formula	case	functional	remark	result
amorphous HfO₂ film surface with an areal OH density of 6.7/nm²	reaction C2H5* + H2O → C2H6O + H* at a full inhibitor layer of iodoethane (bound by EtI → C2H5* + I*; 1.7 per nm²), 1.19 nm² cell	optB88-vdW//r2SCAN+rVV10	r2SCAN+rVV10 missed its lab check on layers' densities and losses; one patch of a glass that a learned potential made; other bonds change too	overall reaction energy, separated reactants to separated products 0.27 eV; ΔE_des (gaseous product) 1.02 eV
bare TiN(100)	RuO4 adsorbed on a full inhibitor layer of 2,2,6,6-tetramethyl-3,5-heptanedione (enol) (bound by Hthd → C11H19O2* + ½ H2; 1.7 per nm²), 1.78 nm² cell	rev-vdW-DF2//r2SCAN+rVV10	not checked against measurements; its electronic state is in doubt	molecular adsorption energy (negative if bound) -5.60 eV
clean copper (100) surface	reaction Ru(EtCp)2 → C14H17Ru* + H* (by C-H scission; Ru(EtCp)2 = bis(ethylcyclopentadienyl)ruthenium) at a full inhibitor layer of butanethiol (bound by BuSH → C4H9S* + ½ H2; 5.9 per nm²), 1.01 nm² cell	optB88-vdW//r2SCAN+rVV10	not checked against measurements; a surface atom is drawn up, over an unknown barrier; crowded by its periodic images; from a constrained structure, not a true saddle; its electronic state is in doubt	activation barrier from the adsorbed state 4.33 eV
alpha-cristobalite SiO₂(101) with 4.9 surface Si-H sites/nm²	(cyclopentadienyl)tris(dimethylamido)hafnium adsorbed, 1.63 nm² cell, gas at 10 Pa	transition-state theory on HSE06-D3(BJ)//r2SCAN+rVV10	not checked against measurements	log10 of the equilibrium fractional coverage by the intact molecule at 250 °C, ignoring reactions -8.6
bare W(110)	reaction Y(MeCp)3 → C18H20Y* + H* (by C-H scission; Y(MeCp)3 = tris(methylcyclopentadienyl)yttrium) at a full inhibitor layer of (dimethylamino)trimethylsilane (bound by SiMe3(NMe2) → SiC5H14N* + ½ H2; 2.0 per nm²), less one molecule per cell,, 1.48 nm² cell	r2SCAN+rVV10	not checked against measurements	apparent barrier (transition state vs. separated reactants) -1.48 eV; activation barrier from the adsorbed state 1.12 eV; ΔE‡ shift of the TS level by the inhibitor (inhibited − uninhibited, best site on each) 2.30 eV; ΔEr for forming the adsorbed products from the non-interacting reactants -2.74 eV
clean ruthenium (0001) surface	reaction [C4H11O3Si]H* + Hf(NMe2)4 → [C4H11O3Si]Hf(NMe2)3* + HNMe2 (Hf(NMe2)4 = tetrakis(dimethylamido)hafnium) at a full inhibitor layer of butyltrihydroxysilane (bound by Si(nBu)(OH)3 → SiC4H11O3* + ½ H2; 5.1 per nm²), 1.57 nm² cell, gas at 10 Pa	transition-state theory on r2SCAN+rVV10	not checked against measurements; a product has no bond to the surface, and might desorb; an unconfirmed saddle; with estimated vibrations	log10 of the reverse rate constant in s⁻¹ at 250 °C 6.5